First-principles data

## quartz (SiO2) (space group P3221, no. 154), complex formed by a Ga atom occupying a Si lattice site and an As atom occupying a Si lattice site (Ga_Si–As_Si), charge +1, spin 1/2, about C1 symmetry, nucleus: O with 2 Si at 1.59 to 1.63 Å, 2.55 Å from the atom with the most spin
hybrid DFT (HSE06) results
remark: HSE06, which gave the structure, may spread the hole too far
p-orbital spin population in the atom's PAW sphere: 0.053 electrons

## Al1 N1, complex formed by a Zr atom occupying an Al lattice site and an Y atom occupying an Al lattice site (Zr_Al–Y_Al), charge -1, spin 1, about Cs symmetry, nucleus: N with 2 Al at 1.80 Å, 1 Zr at 2.10 Å and 1 Y at 2.25 Å, 2.1 Å from the atom with the most spin
hybrid DFT (HSE06) results
remark: sensitive to the k-mesh
p-orbital spin population in the atom's PAW sphere: 0.006 electrons

## theta-Al2O3, complex formed by an Al vacancy defect and a Hf atom occupying an Al lattice site (Vac_Al–Hf_Al), charge +1, spin 3/2, on the Al site with 4 O at a mean 1.77 Å and the Al site with 4 O at a mean 1.77 Å, about Cs symmetry, nucleus: O with 3 Al at 1.76 to 1.89 Å, 2.46 Å from the atom with the most spin, mean of 2 alike
hybrid DFT (HSE06) results
remark: the ground state is unsure
p-orbital spin population in the atom's PAW sphere: 0.090 electrons

## zincblende BN, complex formed by a Mg atom occupying a B lattice site and a Be atom occupying a B lattice site (Mg_B–Be_B), charge -1, spin 1/2, about Cs symmetry, nucleus: N with 3 B at 1.53 to 1.54 Å and 1 Be at 1.67 Å, 2.42 Å from the atom with the most spin
hybrid DFT (HSE06) results
p-orbital spin population in the atom's PAW sphere: 0.095 electrons